Computed values

Compound & System & Functional & Remark & Result \\
\hline
O-transfer step from adsorbed OSiO to the Ir(111) surface, OSiO* → SiO* + O* & - & harmonic transition-state theory on optB88-vdW//rev-vdW-DF2 & the same calculation in rev-vdW-DF2 missed its lab check on barriers & 200 °C forward rate constant, log10(k/s⁻¹) 3.4; 300 °C forward rate constant, log10(k/s⁻¹) 5.2; 400 °C forward rate constant, log10(k/s⁻¹) 6.5; log10 of the reverse rate coefficient in s⁻¹ per surface site at 300 °C, for unit coverages of the reacting species 6.5 \\
Langmuir–Hinshelwood step N(CH$_{3}$)$_{2}$* + NH$_{3}$* → HN(CH$_{3}$)$_{2}$* + NH$_{2}$* on Mo(321) & - & harmonic transition-state theory on optB88-vdW//rev-vdW-DF2 & the same calculation in rev-vdW-DF2 missed its lab check on barriers & log10 of the forward rate constant in s⁻¹ at 200 °C, per site at unit coverages 3.2; log10 of the forward rate constant in s⁻¹ at 300 °C, per site at unit coverages 4.7; log10 of the forward rate constant in s⁻¹ at 400 °C, per site at unit coverages 5.8; log10 of the reverse rate coefficient in s⁻¹ per surface site at 300 °C, for unit coverages of the reacting species 4.6 \\
dissociation of Mo(NH$_{2}$)Br$_{3}$* into MoBr$_{3}$* and NH$_{2}$* on Mo/N-terminated β-Mo$_{2}$N(001) & - & harmonic transition-state theory on optB88-vdW//rev-vdW-DF2 & the same calculation in rev-vdW-DF2 missed its lab check on barriers; a reactant or product has no intact minimum; further bonds break past the saddle & 200 °C forward rate constant, log10(k/s⁻¹) 2.6; 300 °C forward rate constant, log10(k/s⁻¹) 4.4; 400 °C forward rate constant, log10(k/s⁻¹) 5.7 \\
reaction Rh(acac)3* → Rh(CH3C(O)CHC(CH2)O)(acac)2* + H* on Rh(111) precovered with 5.7 CO per nm² & 1.57 nm² cell, acac: acetylacetonate & harmonic transition-state theory on r²SCAN+rVV10//rev-vdW-DF2 & the same calculation in rev-vdW-DF2 missed its lab check on clean surfaces' barriers; the slab's lower magnetic state isn't used; may be too fast, as any rise to the separated fragments isn't counted & 200 °C forward rate constant, log10(k/s⁻¹) 10.8; 300 °C forward rate constant, log10(k/s⁻¹) 11.2; 400 °C forward rate constant, log10(k/s⁻¹) 11.5 \\
ligand dissociation step AlH(acac)(ad) → AlH(ad) + acac(ad) on the Al/Sc-terminated (111) face of Al$_{3}$Sc & acac: acetylacetonate & harmonic transition-state theory on r²SCAN+rVV10//rev-vdW-DF2 & the same calculation in rev-vdW-DF2 missed its lab check on barriers; DFT didn't follow the whole path & 200 °C forward rate constant, log10(k/s⁻¹) 3.2; 300 °C forward rate constant, log10(k/s⁻¹) 4.6; 400 °C forward rate constant, log10(k/s⁻¹) 5.6; log10 of the reverse rate coefficient in s⁻¹ per surface site at 300 °C, for unit coverages of the reacting species 5.6 \\
the reaction cyclo[CH(CH(CH3)2)CH2CH2CH(CH3)CH2CH2]* → cyclo[C(CH(CH3)2)CH2CH2CH(CH3)CH2CH2]* + H* on Ru(10-11) & - & harmonic transition-state theory on RPBE//rev-vdW-DF2 & a lower path, on which other bonds change too, may exist; the reactant is unbound in this method, so this means little & 200 °C forward rate constant, log10(k/s⁻¹) -4.5; 300 °C forward rate constant, log10(k/s⁻¹) -1.5; 400 °C forward rate constant, log10(k/s⁻¹) 0.6 \\
the reaction Al(C2H5)3F* → Al(C2H5)2F* + C2H5* on Al-terminated Al3Ti(110) & - & harmonic transition-state theory on RPBE//rev-vdW-DF2 & - & 200 °C forward rate constant, log10(k/s⁻¹) 4.8; 300 °C forward rate constant, log10(k/s⁻¹) 6.0; 400 °C forward rate constant, log10(k/s⁻¹) 6.9; log10 of the reverse rate coefficient in s⁻¹ per surface site at 300 °C, for unit coverages of the reacting species 4.9 \\
formation of Al(CH$_{3}$CH(CH$_{2}$)CH$_{3}$)(Me-amd)* and CH$_{3}$CH(CH$_{2}$)CH$_{3}$* from the surface-bound amidinate complex Al(CH$_{3}$CH(CH$_{2}$)CH$_{3}$)2(Me-amd) on the Al/Rh-terminated (110) facet of RhAl & Me-amd: N,N'-dimethylacetamidinate & harmonic transition-state theory on rev-vdW-DF2 & this method missed its lab check on barriers & 200 °C forward rate constant, log10(k/s⁻¹) 9.5; 300 °C forward rate constant, log10(k/s⁻¹) 10.2; 400 °C forward rate constant, log10(k/s⁻¹) 10.7; log10 of the reverse rate coefficient in s⁻¹ per surface site at 300 °C, for unit coverages of the reacting species 4.7; log10 of the reaction probability per gas-surface collision at 300 °C 0.0 \\
reaction Al(hfac)Cl* → AlCl* + hfac* on Al-terminated θ-CuAl2(001) & hfac: hexafluoroacetylacetonate & harmonic transition-state theory on RPBE//rev-vdW-DF2 & DFT didn't follow the whole path & 200 °C forward rate constant, log10(k/s⁻¹) 3.0; 300 °C forward rate constant, log10(k/s⁻¹) 4.8; 400 °C forward rate constant, log10(k/s⁻¹) 6.0 \\
the reaction SiH3F* → SiH3* + F* on Ru/Si-terminated CsCl-type RuSi(110) & - & harmonic transition-state theory on r²SCAN+rVV10//rev-vdW-DF2 & the same calculation in rev-vdW-DF2 missed its lab check on barriers; it probably has a faster way to split & 200 °C forward rate constant, log10(k/s⁻¹) 0.7; 300 °C forward rate constant, log10(k/s⁻¹) 2.8; 400 °C forward rate constant, log10(k/s⁻¹) 4.3; log10 of the reverse rate coefficient in s⁻¹ per surface site at 300 °C, for unit coverages of the reacting species 9.4; log10 of the reaction probability per gas-surface collision at 300 °C 0.0 \\
the reaction H2O* → OH* + H* on Si-terminated Mo5Si3(110) & - & harmonic transition-state theory on RPBE//rev-vdW-DF2 & - & 200 °C forward rate constant, log10(k/s⁻¹) 5.5; 300 °C forward rate constant, log10(k/s⁻¹) 6.6; 400 °C forward rate constant, log10(k/s⁻¹) 7.4; log10 of the reverse rate coefficient in s⁻¹ per surface site at 300 °C, for unit coverages of the reacting species -1.5; log10 of the reaction probability per gas-surface collision at 300 °C -8.8 \\
Cu(111): cyclo[CH$_{2}$CH$_{2}$CH$_{2}$CHCH]* → cyclo[CH$_{2}$CH$_{2}$CHCHCH]* + H* & - & harmonic transition-state theory on r²SCAN+rVV10//rev-vdW-DF2 & the same calculation in rev-vdW-DF2 missed its lab check on barriers & 200 °C forward rate constant, log10(k/s⁻¹) 3.0; 300 °C forward rate constant, log10(k/s⁻¹) 4.8; 400 °C forward rate constant, log10(k/s⁻¹) 6.0; log10 of the reverse rate coefficient in s⁻¹ per surface site at 300 °C, for unit coverages of the reacting species 8.2; log10 of the reaction probability per gas-surface collision at 300 °C -4.8 \\
CH$_{3}$F* → CH$_{3}$* + F* on Al/Co-terminated CoAl(110) & - & harmonic transition-state theory on r²SCAN+rVV10//rev-vdW-DF2 & the same calculation in rev-vdW-DF2 missed its lab check on barriers; the energy of spin polarization is rev-vdW-DF2's; the slab's lower magnetic state isn't used & 200 °C forward rate constant, log10(k/s⁻¹) 3.4; 300 °C forward rate constant, log10(k/s⁻¹) 5.2; 400 °C forward rate constant, log10(k/s⁻¹) 6.4; log10 of the reverse rate coefficient in s⁻¹ per surface site at 300 °C, for unit coverages of the reacting species -10.9; log10 of the reaction probability per gas-surface collision at 300 °C -7.2 \\
O loss from MoO$_{2}$Cl$_{2}$* to give MoOCl$_{2}$* and O* on the Si-terminated (10-11) facet of hexagonal-phase MoSi$_{2}$ & - & harmonic transition-state theory on rev-vdW-DF2 & this method missed its lab check on barriers; the barrier may be too low, as DFT didn't follow the whole path & 200 °C forward rate constant, log10(k/s⁻¹) 1.2; 300 °C forward rate constant, log10(k/s⁻¹) 3.2; 400 °C forward rate constant, log10(k/s⁻¹) 4.6; log10 of the reverse rate coefficient in s⁻¹ per surface site at 300 °C, for unit coverages of the reacting species -0.8; log10 of the reaction probability per gas-surface collision at 300 °C 0.0 \\
the reaction Al(CH3)3Cl* → Al(CH3)3* + Cl* on Al-terminated γ-TiAl(110) & - & harmonic transition-state theory on RPBE//rev-vdW-DF2 & only an estimate, as no saddle converged & 200 °C forward rate constant, log10(k/s⁻¹) 7.4; 300 °C forward rate constant, log10(k/s⁻¹) 8.3; 400 °C forward rate constant, log10(k/s⁻¹) 9.0; log10 of the reverse rate coefficient in s⁻¹ per surface site at 300 °C, for unit coverages of the reacting species 8.9 \\
reaction Al(dmap)(CH3)* → Al(CH3)* + dmap* on Ni(111) & dmap: 1-dimethylamino-2-propoxide & harmonic transition-state theory on r²SCAN+rVV10//rev-vdW-DF2 & the same calculation in rev-vdW-DF2 missed its lab check on barriers & 200 °C forward rate constant, log10(k/s⁻¹) 6.6; 300 °C forward rate constant, log10(k/s⁻¹) 7.6; 400 °C forward rate constant, log10(k/s⁻¹) 8.4; log10 of the reverse rate coefficient in s⁻¹ per surface site at 300 °C, for unit coverages of the reacting species 7.9 \\